First-principles data

HfZrO4 (Pc), S on O's site, on the O site with 2 Hf + 1 Zr neighbours at a mean 2.11 Å, net spin 1 μB at charge +3 and 0 μB at charge +2, in a metastable form at charge +2; HSE (remark: one charge is never the lowest (negative U); the carrier changes its orbital on the way; the host also self-traps holes; from an extrapolated curve; such barriers missed their lab check, and real ones can be far lower); height of the crossing point above the initial-state minimum in the configuration coordinate diagram, hole capture at q = +2: 0.04 eV
monoclinic HfO2 (P21/c), S on O's site next to a vacancy of O, on the O site with 3 Hf neighbours at a mean 2.08 Å and the O site with 3 Hf neighbours at a mean 2.08 Å, net spin 1 μB at charge -1 and 0 μB at charge -2; HISS (remark: it has rearranged away from the named sites; one charge is never the lowest (negative U); such barriers missed their lab check, and real ones can be far lower); ΔEb for electron capture, q = -1 (classical, from potential energy curves along the configuration coordinate): 0.03 eV; Marcus barrier height for electron trapping at the defect with charge -1: 0.04 eV
α-quartz SiO2 (P3221), Mg on Si's site next to a vacancy of O, net spin 0 μB at charge 0 and 1 μB at charge -1, in a metastable form at charge 0; HISS (remark: it has rearranged away from the named sites; one vibration describes it poorly; from an extrapolated curve; such barriers missed their lab check, and real ones can be far lower); ΔEb for electron capture, q = 0 (classical, from potential energy curves along the configuration coordinate): 0.12 eV
3C-SiC (F-43m), interstitial Si, net spin 0 μB at charge +4 and 1 μB at charge +3; HISS (remark: from an extrapolated curve; such barriers missed their lab check, and real ones can be far lower); ΔEb for electron capture, q = +4 (classical, from potential energy curves along the configuration coordinate): 0.97 eV
monoclinic zirconium dioxide (P21/c, no. 14), Se substituting for O, at the O site with 3 Zr neighbors (average distance 2.09 Å), spin moment 0 μB in the +8 charge state and 1 μB in the +7 charge state; DD-r2SCAN (remark: it has rearranged away from the named sites; one charge is never the lowest (negative U); an unsure charge correction; the host also self-traps holes; such barriers missed their lab check, and real ones can be far lower); height of the crossing point above the initial-state minimum in the configuration coordinate diagram, hole capture at q = +7: 0.08 eV; non-radiative hole-capture barrier by Marcus theory, starting from charge state +7: 0.06 eV
β-gallium(III) oxide, P substituting for O, O site with Ga coordination number 3 and average bond distance 1.91 Å, supercell moment 1 μB for charge +2, 0 μB for charge +1, metastable atomic arrangement for charge +1; r²SCAN (remark: one charge is never the lowest (negative U); such barriers missed their lab check, and real ones can be far lower); ΔEb for electron capture, q = +2 (classical, from potential energy curves along the configuration coordinate): 0.08 eV; Marcus barrier height for electron trapping at the defect with charge +2: 0.09 eV
InGaZnO4 (P2/m), W on In's site next to a vacancy of Ga, with its cations ordered, on the In site with 6 O neighbours at a mean 2.19 Å, net spin 1 μB at charge +1 and 0 μB at charge 0, in a metastable form at charge +1; HISS (remark: the same atoms are lower as another defect; such barriers missed their lab check, and real ones can be far lower); ΔEb for electron capture, q = +1 (classical, from potential energy curves along the configuration coordinate): 0.25 eV; Marcus barrier height for electron trapping at the defect with charge +1: 0.33 eV; non-radiative hole-capture barrier by Marcus theory, starting from charge state 0: 0.00 eV
alpha-Al2O3 (R-3c), Tc on Al's site, net spin 2 μB at charge +2 and 3 μB at charge +1; HSE (remark: such barriers missed their lab check, and real ones can be far lower); height of the crossing point above the initial-state minimum in the configuration coordinate diagram, hole capture at q = +1: 0.00 eV; non-radiative hole-capture barrier by Marcus theory, starting from charge state +1: 0.00 eV
2H-aluminum nitride, Mg–vacancy defect pair (Mg_Al–V_Al), spin-polarized, total moment 2 μB at charge state -2 and 1 μB at charge state -3; HISS (remark: the pair isn't bound at some charges; from an extrapolated curve; such barriers missed their lab check, and real ones can be far lower); ΔEb for electron capture, q = -2 (classical, from potential energy curves along the configuration coordinate): 1.47 eV; height of the crossing point above the initial-state minimum in the configuration coordinate diagram, hole capture at q = -3: 2.12 eV
wurtzite GaN (P63mc), interstitial Ta, net spin 0 μB at charge +3 and 1 μB at charge +2; DD-r2SCAN (remark: the same atoms are lower as another defect; from an extrapolated curve; such barriers missed their lab check, and real ones can be far lower); ΔEb for electron capture, q = +3 (classical, from potential energy curves along the configuration coordinate): 0.22 eV
cubic yttria (Ia-3, no. 206), Fe substituting for Y, at the Y site with 6 O neighbors (average distance 2.28 Å), spin moment 5 μB in the 0 charge state and 4 μB in the -1 charge state; DD-r2SCAN (remark: such barriers missed their lab check, and real ones can be far lower); ΔEb for electron capture, q = 0 (classical, from potential energy curves along the configuration coordinate): 0.41 eV; Marcus barrier height for electron trapping at the defect with charge 0: 0.35 eV
zinc blende gallium(III) arsenide (F-43m, no. 216), Zn–vacancy defect pair (Zn_Ga–V_As), spin state with total moment 1 μB for defect charge +1 and 0 μB for defect charge 0, metastable form of the defect at charge 0; DD-r2SCAN (remark: one charge is never the lowest (negative U); one vibration describes it poorly; such barriers missed their lab check, and real ones can be far lower); height of the crossing point above the initial-state minimum in the configuration coordinate diagram, hole capture at q = 0: 0.15 eV